| Compound | Space group | Method | Average QTAIM charge of Ba [e] | Average QTAIM charge of Sr [e] | Average QTAIM charge of Ca [e] |
|---|---|---|---|---|---|
| CaSr₆Ba₂ | No. 12 | r2SCAN | 0.31 | 0.14 | -1.47 |